Simulation summary

When an O monovacancy (V_O) in monoclinic HfO2 (P21/c) (on the O site with 3 Hf neighbours at a mean 2.08 Å, net spin 0 μB at charge +2 and 1 μB at charge +1) is calculated with DD-r²SCAN (remark: such values missed their lab check), the vertical emission energy if radiative (electron capture at charge +2) is 1.22 eV and the vertical photoionization energy (electron release from charge +1) is 3.83 eV.
We ran ωB97M-V//PBE0-D3(BJ) on the gas-phase reaction SiCl2(PH3) → SiCl2 + PH3 (remark: not checked against measurements) and found that its bond dissociation enthalpy at 298 K is 28.1 kJ/mol, its Gibbs energy of reaction at 298 K and 1 bar is -12 kJ/mol, its Gibbs energy of reaction at 500 K and 1 bar is -40 kJ/mol and its Gibbs energy of reaction at 700 K and 1 bar is -67 kJ/mol.